MnNi₉Sb₂ (#123) | r2SCAN meta-GGA | Sb 5p orbital occupancy per atom: 3.6 | occupied Sb 5p band centre relative to E_F: -5.50 eV